Calculated properties

The reaction O-H* + O-Hf(NEtMe)3* → (O)2Hf(NEtMe)2* + HNEtMe (later ligand exchange; following O-H* + Hf(NEtMe)4 → O-Hf(NEtMe)3* + HNEtMe; the grafted Hf is bonded to two O of the surface) on hydroxylated (-111) surface of monoclinic ZrO₂, bearing 4.5 bridging OH groups per square nanometre (slab model with a 1.33 nm² lateral cell) was studied in ωB97M-V//r2SCAN+rVV10 (remark: r2SCAN+rVV10 missed its lab check on barriers; other bonds change too), where its effective energy barrier including the desorption step (largest climb from any state to any later state) equals 1.68 eV.

Within HSE06 + transition-state theory with a kT/h prefactor, Al₂O₃/Al₀.₂₅Ga₀.₇₅N(0001) interface with a nearby oxygen vacancy (1.1 Å into the amorphous Al2O3 from interface 1, the Ga face, (0001), of Al0.25Ga0.75N against Al2O3, total charge +1, reaction: H in the O vacancy → the vacancy + H on a nearby anion) (remark: one path at one site in one model; not checked against measurements) is found to have a log10(k_f/s⁻¹) with zero-point energy correction at 125 °C of -17.5 and a log10(k_f/s⁻¹) with zero-point energy correction at 400 °C of -4.8.